Calculated properties

When the (112) surface of AcTh2NbO8 (space group I-42m) is calculated with r²SCAN, the γ_surf is 0.99 J/m^2. When HfZn(100) (space group Pm3̄m) is calculated with GGA-PBEsol, the γ_surf is 2.11 J/m^2. We ran r²SCAN+rVV10 on BaLa₂O₄(100) (space group Fd3̄m) and found that its γ_surf is 0.97 J/m^2. When LiCa₂IBr₂ClF(100) (space group P2₁/m) is calculated with r²SCAN+rVV10, the γ_surf is 0.18 J/m^2. When the (100) surface of BaWS4 (space group I41/acd) is calculated with r²SCAN+rVV10, the γ_surf is 0.33 J/m^2. When Li₄TaN₃(001) (space group Ibca) is calculated with r²SCAN, the γ_surf is 1.24 J/m^2. We ran r²SCAN+rVV10 on CuAl₂PN₄(102) (space group I4̄2m) and found that its γ_surf is 2.67 J/m^2. We ran r²SCAN on B2 NiAl(221) (spin-restricted) and found that its γ_surf is 2.11 J/m^2. We ran r²SCAN+rVV10 on Cs₂CaSnI₆(201) (space group P2₁/c) and found that its γ_surf is 0.26 J/m^2. We ran r²SCAN+rVV10 on B1 YSb(100) and found that its γ_surf is 0.75 J/m^2. We ran r²SCAN on InAl₄N₅(201̄) (space group P2₁) and found that its γ_surf is 2.16 J/m^2. We ran r²SCAN on Mg₂NiRhAs₂(110) (space group P4̄m2) (spin-restricted) and found that its γ_surf is 0.62 J/m^2. We ran r²SCAN on Ca₃SbN(110) (space group Cmcm) and found that its γ_surf is 0.61 J/m^2. We ran r²SCAN on Th₃Ni₃Sb₄(110) (space group I4̄3d) (spin-restricted) and found that its γ_surf is 1.37 J/m^2. We ran r²SCAN on HfN₂(100) (space group Pa3̄) and found that its γ_surf is 1.32 J/m^2. When wurtzite-derived ZnTiN₂(210) is calculated with r²SCAN+rVV10, the γ_surf is 2.03 J/m^2. When BaMg₂O₃(011) (space group Immm) is calculated with r²SCAN, the γ_surf is 1.02 J/m^2. We ran r²SCAN+rVV10 on Os₂GaAl₃(111̄) (space group C2) (remark: may be polar) and found that its γ_surf is 2.46 J/m^2. When YZrRe₂Os₂(023) (space group Cmc2₁) is calculated with r²SCAN, the γ_surf is 2.60 J/m^2. When the (114) surface of SnGe2Si (space group I-42d) is calculated with r²SCAN (remark: may be polar), the γ_surf is 1.05 J/m^2. When In₃SbS₂(010) (space group Pmn2₁) is calculated with r²SCAN+rVV10, the γ_surf is 0.40 J/m^2. We ran r²SCAN on Cs₂B₃C₁₅(0001) (space group P6₃/mmc) and found that its γ_surf is 0.21 J/m^2. When ThPt₅Si(112) (space group P4/mmm) is calculated with r²SCAN, the γ_surf is 1.40 J/m^2. We ran r²SCAN+rVV10 on CuGeSbTe(103) (space group P4̄2₁m) and found that its γ_surf is 0.59 J/m^2.